{"compound": "hydroxylated MgO(111), with 13.1 bridging OH per nm²", "system": "surface Mg atom (bonded to 5 O, and to F of the adsorbate; 1.1 Å below the adsorbate-free surface's top heavy atom; Mg-O 1.99 to 2.16 Å, Mg-adsorbate F 1.96 Å) beside reacted WF6 (split into F5OW (with O from the slab, with no bond to the surface) and F (on Mg)), coverage 1.09 per nm²", "method": "r2SCAN ΔSCF on r2SCAN+rVV10 geometries", "remark": "its lab check passed, but had no case like this; its calibration, in a metal, may not carry over; other products may be lower", "core-level Mg 2p3/2 binding energy (from the vacuum level of the adsorbate-free surface, calibrated to one measured line) [eV]": 51.92}